Computed values

| Crystal | Space group | System | Theory | Result | expt. |
|---|---|---|---|---|---|
| tetragonal HfNi$_2$Si$_2$ | I4/mmm, No. 139 | (104) facet, spin-unpolarized | DFT-r2SCAN | surface formation energy 1.97 J/m² | - |
| ScW2B4 | Immm | (112) surface | DFT-r2SCAN | vacuum work function 4.35 eV | - |
| orthorhombic NaPtGa$_2$ | Pnma, No. 62 | (201) facet | r2SCAN+rVV10 | vacuum work function 2.65 eV | - |
| trigonal Ca$_3$N$_2$ (calcium nitride) | P$\bar{3}$m1, No. 164 | - | DFT-r2SCAN | ΔE$_f$ -0.87 eV per atom | Ca3N2 (Ia-3): formation enthalpy = -455.6 kJ/mol |
| hexagonal Ta$_2$Co$_3$Si | P6$_3$/mmc, No. 194 | (11$\bar{2}$0) facet | DFT-r2SCAN | vacuum work function 4.40 eV | - |
| YAl3C3 | Pnma | - | r2SCAN+rVV10 | shear modulus G 145 GPa; Young's modulus (Y) 339 GPa | - |
| hexagonal Re$_4$TcC$_3$ | P6$_3$/mmc, No. 194 | - | DFT-r2SCAN | volume 11.1 Å³/atom | - |
| tetragonal KLaNi$_4$As$_4$ | P4/mmm, No. 123 | - | DFT-r2SCAN | volume 18.9 Å³/atom | - |
| Zr3Ga2Ge3Te | Pmmn | - | DFT-r2SCAN | magnetic moment 0.00 Bohr magnetons per atom | - |
| cubic KBaZrNbO$_6$ | F$\bar{4}$3m, No. 216 | - | a fit to the RPA's screening (on r2SCAN's bands) | range-separation parameter 1.41 Å⁻¹ | - |
| triclinic RbGa$_4$O(OH)$_3$F$_8$ | P1, No. 1 | spin-unpolarized | DFT-r2SCAN | volume 13.1 Å³/atom | - |
| triclinic Li$_4$TeO$_5$ | P$\bar{1}$, No. 2 | - | DFT-r2SCAN | ΔE$_f$ -1.93 eV per atom | - |